low-density amorphous structure of InGaZnO₄ at 5.53 grams per cubic centimetre, In atom (bonded to 6 O at 2.10 to 2.61 Å), melt-quench model no. 5, without defects / HSE06 on r2SCAN geometries (remark: such values missed their lab check, which had only other elements; a learned potential made the glass; the sign means little, as η is near 1) / quadrupole coupling constant C_Q of ¹¹⁵In -154 MHz
bare α-quartz SiO2(0001), closed by siloxane bridges, band of the Hf-Cl stretch of Cl bonded to Hf (one mode per cell) at the reacting site after the step HfCl4 → HfCl3* + Cl*, computational cell 1.4 nm² in area / r2SCAN+rVV10 (remark: not checked against measurements; the product may have lower forms) / I_IR per cell (E ⊥ surface) 20 km/mol